First-principles data

1. CoPt2Si6 (space group P-3m1): LDA average DOS within approximately ±0.2 eV of the Fermi level 0.183 states/eV per atom
2. Ag$_3$In (space group Pmm2): r²SCAN (remark: doubtful: the k-mesh, or the interpolation on it, may be too coarse) average DOS within approximately ±0.2 eV of the Fermi level 0.278 states/eV per atom
3. TiTaSi$_4$ (space group F222): BEEF-vdW average DOS within approximately ±0.2 eV of the Fermi level 0.267 states/eV per atom
4. MnRhPtGa (space group F$\bar{4}$3m), using the MnRhPtAl cell parameters: PBEsol average DOS within approximately ±0.2 eV of the Fermi level 0.545 states/eV per atom, average v$_F$ 4.235 10⁵ m/s, electron spin polarization in an energy window around E$_F$ -17.32 %, highest spin magnetic moment among all atomic sites 3.707 μ_B